hexagonal ordered MoS0.5Se1.5 (P-6m2) ((0001)-plane biaxial strain: -1.5%) was studied in HSE06@PBE, where its computed VBM–CBM gap equals 0.9 eV.
Within r²SCAN, PbGe2SiO8 (Cmm2) (on the lattice of WGe2SiO8) is found to have a computed VBM–CBM gap of 1.8 eV.
Within DFT-LDA, rhombohedral Ta2CrC2 (R-3m) is found to have a computed VBM–CBM gap of 0.0 eV.
orthorhombic ordered W0.75Mo0.25O3 (Pmm2) ((001)-plane biaxial strain: -1.6%) was studied in WC, where its computed VBM–CBM gap equals 0.2 eV.
YF3 (Pnma) was studied in HSE06@PBE, where its computed VBM–CBM gap equals 10.0 eV.
tetragonal ordered Zr0.75Hf0.25O2 (P-4m2) was studied in HSE, where its computed VBM–CBM gap equals 5.8 eV.
Within GGA-PBEsol, orthorhombic TaNbRu2Co2 (Imm2) (-1.5% strain along [010], no Poisson relaxation) is found to have a computed VBM–CBM gap of 0.0 eV.
CuAu-ordered GaP0.5As0.5 was studied in HSE, where its computed VBM–CBM gap equals 1.9 eV. In experiments on GaP0.5As0.5 (alloy, F-43m), the band gap is 2.05 eV.